Calculations on a nearest-neighbor Va_Ti–F_O pair in anatase TiO2 (space group I41/amd, No. 141) (charge -3, atom: Ti with 5 O at 1.81 to 2.15 Å and 1 F at 1.97 Å, 2.0 Å from the defect) with HSE06 ΔSCF on r2SCAN geometries (remark: such values missed their lab check, which had only other elements) yield a ΔBE(Ti 2p) vs. defect-free bulk of -0.35 eV.
With LAK ΔSCF on r2SCAN geometries, we obtain for a Ti atom (bonded to 5 N at 2.05 to 2.16 Å; 2.1 Å from the defect's centre; in the electrode's outer plane) at an O vacancy (2.0 Å into the monoclinic HfO2(010) from the electrode's outer plane) in a stack of monoclinic HfO2(010) between TiN(001) electrodes (remark: atoms' shifts narrowly missed their lab check; one small model of the interface; the stack has a lower, rebuilt form) a Ti 2p BE shift vs. the same atom without the defect of -0.30 eV.